DFT results

WZr₂TiSi₄ (space group Pm) was studied in SevenNet-0 (machine-learned potential), where its lowest optical phonon frequency at Γ (imaginary shown as negative) equals 86.45 cm-1.